{"compound": "GeH3BCl5PSi", "space_group": "P21/m, monoclinic", "system": "at p = 1 GPa", "method": "r²SCAN+D3(BJ)", "remark": "doubtful", "hole mass (harmonic mean over directions) [m_e]": 1.784}
{"compound": "Ga4Al3P2As5", "space_group": "R3m, rhombohedral", "method": "r2SCAN", "hole mass (harmonic mean over directions) [m_e]": 0.231}